formula; symmetry; functional; result
Ti₂Mn₂Fe₂GeSi; P-4m2, tetragonal; r2SCAN; "local magnetic moment on Mn 3.28 Bohr magnetons; local magnetic moment on Fe 2.48 Bohr magnetons"
Cs₂Sc₂HfS₆; C2/m, monoclinic; r2SCAN+rVV10 shifted to the HSE06 gap; "photon energy hν at the 1 per micron onset of direct absorption 3.42 eV; calculated excess of the optical onset over the energy gap 0.83 eV; photon energy hν at the 10 per micron onset of direct absorption 3.48 eV; absorption coefficient at 589 nm from direct transitions 0.00 per μm; theoretical maximum power conversion efficiency of a 0.5 μm thick solar cell from direct absorption 1.3 %"
La5TaN6; C2/m; r2SCAN; "N 2p electron count per atom (filled states) 4.0; mean energy of the filled nitrogen 2p states measured from the Fermi level -3.15 eV"
C16H18N2O3S; P-1; r2SCAN+rVV10 shifted to the HSE06 gap; "RI (long-wavelength limit) 1.77; optical dielectric constant 3.14; real part of the complex refractive index at 589 nm 1.82; long-wavelength refractive-index anisotropy 0.313; refractive-index anisotropy at 589 nm 0.369; constringence 19"
Sc₂ZrSnC; P4/mmm, tetragonal; r2SCAN; calculated band gap 0.00 eV
RuRh2Pt; I-4m2; r2SCAN; DOS(EF) 1.15 per eV per atom
NaPd₆InO₈; Pm-3, cubic; r2SCAN; "imaginary part of the dielectric constant due to interband transitions at 0.5 eV 13; imaginary part of the dielectric constant due to interband transitions at 0.75 eV 6.8; imaginary part of the dielectric constant due to interband transitions at 1 eV 6.9; imaginary part of the dielectric constant due to interband transitions at 1.25 eV 12; imaginary part of the dielectric constant due to interband transitions at 1.5 eV 9.9; imaginary part of the dielectric constant due to interband transitions at 2 eV 11"
Si₂Te₂I; P-1, triclinic; r2SCAN+rVV10; "effective hole mass for density of states calculations 0.75 mₑ; effective DOS Nv (T = 300 K) 1.6e+19 per cm³; ΔE(VB1–VB2) 0.68 eV"
Ta2Cr3B4; P21/c; r2SCAN; ρ × λ (worst axis) 17.1 ×10⁻¹⁶ Ω m²
AgBiP₂Se₆; R-3, rhombohedral; r2SCAN+rVV10; elastic constant C15 5.5 GPa
Y3Pt4Zn2; C2/m; r2SCAN; "intraband plasma frequency 3.87 eV; r.m.s. Fermi speed 4.62 ×10⁵ m/s; ρλ 16.5 ×10⁻¹⁶ Ω m²; ħω_p,min 3.23 eV; maximum plasma energy ħω_p 4.49 eV; electrical resistivity times electron mean free path (ρ·λ) for transport along the best axis 12.4 ×10⁻¹⁶ Ω m²"
MgPd₆Pt; Fm-3m, cubic; r2SCAN; "electric field gradient Vzz at Mg 0.00 ×10²¹ V/m²; electric field gradient Vzz at Pd 2.75 ×10²¹ V/m²; asymmetry parameter η of the Pd EFG tensor 0.28; Pd NQCC (absolute value) 43.8 MHz; position of the highest-frequency peak in the palladium NQR spectrum 13.0 MHz; electric field gradient Vzz at Pt 0.00 ×10²¹ V/m²"